Task: estimate the SOGGA11 result for Sr2CuP2O8 (space group C2/m) (remark: not the ground state).
Answer: maximum spin magnetic moment on a single atom 0.642 Bohr magnetons

Q: What does r²SCAN give for a neutral Ga vacancy in LaRh3Ga2 (space group P6/mmm) (36-atom cell)?
A: The mean radial shift ⟨Δr⟩ of the defect's first neighbours (negative if inward) is -0.063 Å and the maximum atomic displacement in the host lattice is 0.222 Å.

Task: estimate the HSE result for monoclinic SnSiGe₂Se₈ (space group #5).
Answer: calculated VBM–CBM gap 2.59 eV

Task: estimate the TM result for silicon-site antimony (next to 5 Si, 4 Ta and 1 W) in monoclinic TaWSi₄ (space group #12) (1 in every 24 substituted) (remark: doubtful: it includes the strain energy of another functional's geometry).
Answer: substitution energy 1.66 eV

Q: What does MS0 give for a neutral I vacancy in Cd4AsSe2I (space group I-42m) (32-atom cell, from the pure elements) (remark: doubtful: it includes the strain energy of another functional's geometry)?
A: The E_form is 2.86 eV.

Q: What does HSE give for tetragonal ScPdAuAg (space group #119)?
A: The DOS within ~0.2 eV of EF is 0.322 states/eV per atom and the average band velocity magnitude at EF is 6.336 10⁵ m/s.

Q: What does r²SCAN give for tellurium-site iodine (4-fold site) in hexagonal K₆InTe₄Cl (space group #186) (1 in every 8 substituted)?
A: The substitution energy is 0.29 eV.

Q: What does MACE-MPA-0 (machine-learned potential) give for a neutral cobalt vacancy defect in trigonal Ti₃Co₂Ga₃ (space group #157) (24-atom simulation cell, with respect to the elemental phases)?
A: The E_form is 1.19 eV.

Task: estimate the r²SCAN result for hexagonal Cu₃Ge (copper germanide) (space group #194).
Answer: volume per atom 12.4 A^3/atom

Task: estimate the r2SCAN+D3(BJ) result for molybdenum-site sodium in 2H-molybdenum(IV) sulfide (1 in every 18 substituted) (remark: doubtful: the moment doesn't fit the electron count, so bands are partly filled on this k-mesh).
Answer: net spin magnetisation per cell 1.13 Bohr magnetons and maximum spin magnetic moment on a single atom 0.145 Bohr magnetons

Task: estimate the HISS+SOC result for the tetragonal Hg₂Zn₃S₄Se (100) surface (space group #119) (film 3.9 angstroms in thickness) (remark: doubtful: it includes the strain energy of another functional's geometry).
Answer: γ_surf 0.28 J/m^2

Task: estimate the HSE result for hexagonal YIr₆Ge₃Si (space group #187).
Answer: DOS within ~0.4 eV of EF 0.244 states/eV per atom

Task: estimate the GGA-PBEsol result for the (100) surface of ScCoBN (space group P4/nmm) (4.9 Å film).
Answer: γ_surf 2.70 J/m^2

Task: estimate the LDA result for rhombohedral K₂InTiCl₆ (space group #148).
Answer: DOS within ~0.4 eV of EF 0.429 states/eV per atom, spin polarization near the Fermi level 89.31 % and maximum spin magnetic moment on a single atom 0.835 Bohr magnetons

Q: What does rVV10 give for rhombohedral Hf₄Te₃SeH₄I₄ (space group #160)?
A: The E_f is -0.88 eV/atom.

Q: What does r²SCAN give for monoclinic Hf₂TiGe₂ (space group #12)?
A: The average distance between Ge and its 9 nearest neighbours is 2.764 Å.

Task: estimate the r²SCAN result for Cr5Ge3C (space group P63/mcm).
Answer: DOS within ~0.4 eV of EF 0.647 states/eV per atom, spin polarization near the Fermi level 21.22 % and maximum spin magnetic moment on a single atom 2.255 Bohr magnetons

Task: estimate the PET-OMat-S (machine-learned potential) result for monoclinic V₂Ti₂O₇ (space group #12).
Answer: lowest zone-center optical phonon frequency (negative if imaginary) -27.19 cm⁻¹

Q: What does r²SCAN give for aluminum-site zinc in orthorhombic CaAuAl₂ (space group #63) (1 in every 16 substituted)?
A: The substitution energy is 0.28 eV.

Task: estimate the r²SCAN result for Mg2MnCl6 (space group C2/m) (remark: doubtful).
Answer: conduction-band effective mass 1.99 m₀

Task: estimate the BEEF-vdW result for the tetragonal LaPtAlSi₂ (100) surface (space group #107) (film 10.9 angstroms in thickness).
Answer: DOS within ~0.2 eV of EF 0.395 states/eV per atom

Task: estimate the GAM result for tetragonal Zr₄ZnPd₁₇Ag₂ (space group #107).
Answer: DOS within ~0.4 eV of EF 0.337 states/eV per atom

Task: estimate the r²SCAN result for the tetragonal Fe₄CoPt₂Ni (110) surface (space group #99) (film 9.4 angstroms in thickness).
Answer: average nearest-neighbour interatomic distance 2.487 Å, height difference between the highest and lowest nuclei in the film 8.025 Å and shortest nearest-neighbor distance 2.317 Å

Q: What does r2SCAN+rVV10+SOC give for indium-site tin (site 7 of 7) in trigonal In₇GaP₆As₂ (space group #156) (1 in every 21 substituted) (remark: doubtful)?
A: The substitution energy is 1.15 eV.

Q: What does TM give for arsenic-site silicon in hexagonal Ca₅As₃ (space group #193) (16.7% Si-doped)?
A: The DOS within ~0.4 eV of EF is 0.251 states/eV per atom.

Q: What does GGA-PBEsol give for palladium-site iron in B2 PdAl (space group #221) (1 in every 16 substituted) (remark: doubtful)?
A: The substitution energy is 1.19 eV.

Q: What does HSE06+D3(BJ) give for Hf2Zr2S7Se (space group P3m1)?
A: The calculated largest spacing between adjacent energy levels near the Fermi level is 1.173 eV and the calculated E_gap (HOMO-LUMO) is 1.173 eV.

Q: What does GGA-PBEsol give for neutral carbon in an interstitial position in tetragonal ZrBi (space group #129) (32-atom supercell)?
A: The maximum atomic displacement in the host lattice is 0.153 Å.

Task: estimate the MACE-MPA-0 (machine-learned potential) result for titanium-site tungsten (10-fold site) in tetragonal Ti₃Cu₄ (space group #139) (1 in every 15 substituted).
Answer: substitution energy 1.67 eV

Q: What does r²SCAN give for a two-dimensional crystal of NbWS₃Se (remark: doubtful)?
A: The WF is 5.99 eV.

Q: What does MS-PBEl give for a neutral aluminum-on-arsenic antisite in orthorhombic Ga₂Al₂P₃As (space group #35) (32-atom simulation cell, with respect to the elemental phases) (remark: doubtful: it includes the strain energy of another functional's geometry)?
A: The E_form is 3.74 eV.

Task: estimate the MS2 result for trigonal SrMgZnSb₂O₈ (space group #143) (remark: doubtful: the cell and its end members may not have kept one structure).
Answer: excess enthalpy over a mechanical mixture of P3̄ SrMg₂Sb₂O₈ and P3̄ SrZn₂Sb₂O₈ 0.524 meV atom⁻¹